Simulation summary

Compound & Case & Theory & Remark & Result \\
\hline
gaseous SbH2F⁻ & doublet, anion of: fluorodihydridoantimony & ωB97X-D3(BJ) & - & zero-point energy 0.339 eV \\
gaseous GeMe(SiH3) & name: methyl(silyl)germanium & ωB97X-D3(BJ) & - & zero-point energy 1.634 eV \\
gaseous ZrClI⁻ & doublet, anion of: chloroiodozirconium & ωB97X-D3(BJ) & a ground state's spin is unsure & zero-point energy 0.037 eV \\
gaseous Sn(NHMe)4⁺ & doublet, cation of: tetrakis(methylamido)tin & ωB97X-D3(BJ) & - & zero-point energy 5.860 eV \\
gaseous CF3CO⁺ & singlet, cation of: trifluoroacetyl radical & ωB97X-D3(BJ) & - & zero-point energy 0.610 eV; lowest harmonic wavenumber 162 cm-1; highest harmonic wavenumber 2425 cm-1 \\
gaseous LaCl2(SMe)⁺ & doublet, rearranged, cation of: dichloro(methanethiolato)lanthanum & ωB97X-D3(BJ) & - & zero-point energy 1.090 eV; lowest harmonic wavenumber 29 cm-1; highest harmonic wavenumber 3202 cm-1 \\
gaseous MoOCl & name: chlorooxomolybdenum & ωB97X-D3(BJ) & - & zero-point energy 0.100 eV \\
gaseous Fe(OH)⁻ & quintet, anion of: hydroxoiron & ωB97X-D3(BJ) & - & zero-point energy 0.306 eV \\
gaseous AsOBr3⁻ & doublet, anion of: tribromooxoarsenic & ωB97X-D3(BJ) & - & zero-point energy 0.135 eV; lowest harmonic wavenumber 23 cm-1; highest harmonic wavenumber 1010 cm-1 \\
gaseous SiH2(NsBu2) & name: (di-sec-butylamido)dihydridosilicon & ωB97X-D3(BJ) & - & zero-point energy 7.354 eV \\
gaseous Ir(PH3) & name: (phosphine)iridium & ωB97X-D3(BJ) & - & zero-point energy 0.745 eV; lowest harmonic wavenumber 369 cm-1; highest harmonic wavenumber 2475 cm-1 \\
gaseous Sn(vinyl)4 & name: tetravinyltin & ωB97X-D3(BJ) & - & zero-point energy 4.594 eV \\
gaseous Mo(CO)(CNMe) & name: carbonyl(methyl isocyanide)molybdenum & ωB97X-D3(BJ) & a ground state's spin is unsure & zero-point energy 1.503 eV \\
gaseous ZrCp2 & name: bis(cyclopentadienyl)zirconium & ωB97X-D3(BJ) & - & zero-point energy 4.584 eV \\
gaseous SnH2Cl⁺ & singlet, cation of: chlorodihydridotin & ωB97X-D3(BJ) & - & zero-point energy 0.392 eV \\
gaseous MoCp(NO)⁺ & doublet, cation of: (cyclopentadienyl)(nitrosyl)molybdenum & ωB97X-D3(BJ) & - & zero-point energy 2.545 eV \\
gaseous AlCl2(OMe) & name: dichloro(methoxo)aluminium & ωB97X-D3(BJ) & - & zero-point energy 1.250 eV; lowest harmonic wavenumber 77 cm-1; highest harmonic wavenumber 3122 cm-1 \\
gaseous Sr(C5Me5)2⁻ & doublet, anion of: bis(pentamethylcyclopentadienyl)strontium & ωB97X-D3(BJ) & more diffuse functions might bind the anion more & zero-point energy 12.065 eV \\
gaseous RuF2Cl & name: chlorodifluororuthenium & ωB97X-D3(BJ) & - & zero-point energy 0.140 eV \\
gaseous ZrCl(NH2)⁻ & doublet, anion of: amidochlorozirconium & ωB97X-D3(BJ) & - & zero-point energy 0.645 eV; lowest harmonic wavenumber 73 cm-1; highest harmonic wavenumber 3665 cm-1 \\
gaseous Ta(NtBu)H3 & name: (tert-butylimido)trihydridotantalum & ωB97X-D3(BJ) & - & zero-point energy 3.998 eV \\
gaseous AlH2(iBu)⁻ & doublet, anion of: dihydrido(isobutyl)aluminium & ωB97X-D3(BJ) & - & zero-point energy 3.610 eV \\
gaseous MnCl(CO)2⁻ & quartet, anion of: dicarbonylchloromanganese & ωB97X-D3(BJ) & a ground state's spin is unsure & zero-point energy 0.417 eV; lowest harmonic wavenumber 72 cm-1; highest harmonic wavenumber 1980 cm-1 \\
gaseous SiOCl(OH)⁺ & doublet, cation of: chloro(hydroxo)oxosilicon & ωB97X-D3(BJ) & - & zero-point energy 0.518 eV; lowest harmonic wavenumber 208 cm-1; highest harmonic wavenumber 3832 cm-1 \\